crystal, symmetry, case, functional, remark, result
β-dimolybdenum nitride, -, "neutral Mo vacancy, Mo-rich limit", r²SCAN, -, E_form 0.69 eV
argutite (germania), -, defect pair of F replacing O and a Ge vacancy, HSE, F_O–v_Ge can rearrange into a lower defect, metastable E(1-/2-) - E_VBM 1.33 eV; metastable E_CBM - E(1-/2-) 2.41 eV
Mn2Ge, P63/mmc, dilute B solute on Ge's site, r²SCAN, -, heat of solution ΔH_sol at the solubility limit 1.26 eV; solute relaxation volume -9.8 Å³ per solute atom; impurity moment μ_imp 0.1 μB
CoV2S4(110) slab, C2/m, "top layer S, then V", r²SCAN, -, out-of-plane displacement of outer sulfur atoms (positive away from the slab centre) 0.14 Å